DFT results

Formula  Space group  Case  Method  Remark  Result
Ni on Pt's site in free-standing monolayer 1T-PtS2  -  -  hybrid DFT (HSE06)  such sites, shapes and spins missed their lab check  distance from the Ni atom to its nearest neighbour, S (charge +1) 2.28 Å; Bader charge of the Ni atom (charge +1) 0.72 e; net spin moment (charge 0) 0.0 μB; distance from the Ni atom to its nearest neighbour, S (charge 0) 2.28 Å; Bader charge of the Ni atom (charge 0) 0.73 e; net spin moment (charge -1) 1 μB
clean m-HfO2(-111)  -  C atom (in C6H16NSi; bonded to 3 H and C; one of 4 alike) of reacted SiH3(NiPr2) (split into C6H16NSi (on O) and H (on Hf)), adsorbate coverage of 0.76 per nm²  r²SCAN+rVV10  other products may be lower  bond length C-H 1.09 Å; bond length C-C 1.52 Å; height above the adsorbate-free surface's top heavy atom 2.5 Å
gas-phase reaction Cu4I4 → 4 CuI  -  -  PBE0-D3(BJ)  not checked against measurements  dissociation enthalpy at 298 K 700.3 kJ/mol; reaction entropy at 298 K and 1 bar 464 J/(mol K)
aqueous SiH3-SnH3 + HF2⁻ reaction (Si–Sn cleavage, SiGeSn cluster model)  -  plus 3 explicit H2O, etchant conc. 1 M, proceeding associatively  r²SCAN-D4/SMD//B3LYP-D4  this method missed its lab check; in ωB97M-V/SMD it lies below a neighboring minimum, so is no barrier from that side  Gibbs energy of the third transition state relative to the separated reactants (Si-F forms and H transfer, 25 °C) 31.0 kJ/mol
zinc-blende BP  F-43m  Mg on B's site  r²SCAN with HSE06 band edges  a further charge may be stable; this method missed its lab check  highest stable charge 0.00 e; lowest stable charge -1 e
(101) face of alpha-cristobalite SiO2 carrying 4.9 hydroxyls per square nanometre as single silanols  -  surface O atom (bonded to Si, and to Si of the adsorbate; level with the adsorbate-free surface's top heavy atom) beside the adsorbed product of the step O-SiMe2(NMe2)* + H2O2 → O-SiMe2(OOH)* + HNMe2 (earlier: SiMe2(NMe2)2 binds at O-H and loses NMe2 as HNMe2), adsorbate coverage of 0.61 per nm²  PBEsol ΔSCF on r²SCAN+rVV10 geometries  its lab check passed, but had no case like this; the product may have lower forms  core-level O 1s binding energy (from the vacuum level of the adsorbate-free surface, calibrated to one measured line) 537.71 eV; core-level O 1s binding-energy shift (relative to the substrate's own line) -0.23 eV
Si(100)-(2×1) with 0.5 ML NH2 and 0.5 ML H (one of each on every dimer, NH2 all on one side of the row)  -  band of the antisymmetric N-H stretch of NH2 bonded to Si (one mode per cell) at the reacting site after the step N-H* + SiMe3(NMe2) → N-SiMe3* + HNMe2, in-plane cell area of 1.2 nm²  r²SCAN+rVV10  the product may have lower forms  harmonic wavenumber 3549 cm-1; anharmonic wavenumber (Morse estimate) 3390 cm-1; harmonic wavenumber with D in place of H 2614 cm-1
aqueous half-reaction [Cu(NO2)(H2O)5]⁺ + e⁻ ⇌ [Cu(NO2)(H2O)3] + 2 H2O  -  ligand, in any protonation state: nitrite  PBE0-D3(BJ)/SMD//B3LYP-D4 with 12 explicit outer waters  the method's mean absolute error on like measurements is 0.19 V  standard reduction potential vs SHE 0.27 V